DFT results

[HSE] O vacancy with 2 N in place of 2 O beside it near the interface of amorphous HfO2 on amorphous SiO2, 1.2 Å into the a-HfO2 from interface 1 (remark: one site in one model): net spin moment (charge state -1) = 1 μB, largest Hirshfeld spin of one atom, on Hf (charge state -1) = 0.31 μB
[rev-vdW-DF2] HCN* dissociation to CN* + H* over Si-precovered, Si-terminated Mo3Si(110) (17.7 adatoms/nm²), simulation cell of 1.35 nm² in the surface plane (remark: this method missed its lab check on clean surfaces' barriers; the surface itself rearranges; the search may have missed a lower arrangement of the layer; the saddle is mainly another motion than the bond's breaking): activation barrier from the adsorbed reactant = 1.51 eV, energy of the transition state relative to the gas-phase reactant = 0.05 eV
[transition-state theory with Eckart tunneling on ωB97M-V//ωB97X-D3(BJ)] reaction of GaH2F with H2 to form GaH3 and HF in the gas phase (remark: this method missed its lab check on rates): log10 of the rate constant in cm³ molecule⁻¹ s⁻¹ (100 °C, high-pressure limit) = -26.1, log10 of the rate constant in cm³ molecule⁻¹ s⁻¹ (200 °C, high-pressure limit) = -23.1, log10 of the rate constant in cm³ molecule⁻¹ s⁻¹ (300 °C, high-pressure limit) = -21.2, log10 of the rate constant in cm³ molecule⁻¹ s⁻¹ (400 °C, high-pressure limit) = -19.8
[HSE] polar o-Hf0.5Zr0.5O2 co-doped on the cation sublattice with Sc (9.38%) and V (9.38%), cell and ions relaxed to zero stress, single Hf13Zr13Sc3V3O64 SQS cell (remark: not checked against measurements; uncertain, as one strain is very soft): Hill bulk modulus = 172 GPa, Hill shear modulus = 71 GPa
[RPBE//r2SCAN+rVV10] α-cristobalite SiO2(101) with 4.9 Q3 silanols (single Si-OH) per nm², reaction O-H* + SiHCl3 → O-SiHCl2* + HCl (first ligand exchange), 1.63 nm² slab cell (remark: r2SCAN+rVV10 missed its lab check on barriers): activation barrier (largest rise from a minimum to a saddle) = 0.96 eV, reverse barrier (largest rise from a minimum to a saddle) = 1.23 eV
[GGA-PBEsol] antipolar orthorhombic (Pbca) Hf0.5Zr0.5O2 with Sr on 3.12% of the cation sites and compensating vacancies on 1.56% of the O sites, clamped to the polar phase's (111) plane at -2% biaxial strain, in its own lowest orientation, one quasi-random Zr16Hf15SrO63 cell (remark: not checked against measurements): shortest edge of the pseudocubic cell = 4.986 Å, middle edge of the pseudocubic cell = 5.055 Å, longest edge of the pseudocubic cell = 5.207 Å
[BEEF-vdW on rescaled rev-vdW-DF2 geometries] inward chlorine diffusion at ScSi(010) (Sc-terminated), axes c < a < b, 1.7 Cl atoms/nm², from its most stable site on the surface to that 2.15 to 4.3 Å deep (remark: not checked against measurements; the saddle leads to a state with a displaced host atom): overall barrier (without zero-point energy) = 5.90 eV
[DD-r2SCAN] HfZrO4 (space group Pc), interstitial N, net spin 0 μB at charge +5 and 1 μB at charge +4, in a metastable form at charge +4 (remark: one charge is never the lowest (negative U); an unsure charge correction; the carrier changes its orbital on the way; one vibration describes it poorly; a lower structure may be missing; from an extrapolated curve; such barriers missed their lab check, and real ones can be far lower): classical capture barrier from the configuration-coordinate curves (electron capture at charge +5) = 0.00 eV